{"formula": "Cu atom at the Σ3 twist boundary on the (110) plane of bcc Mo", "case": "solute coverage of one atom per 0.84 nm²", "xc": "r2SCAN", "remark": "this method missed its lab check", "lowest segregation energy, referenced to a substitutional site in bulk Mo (negative values favour segregation) [eV]": -0.29}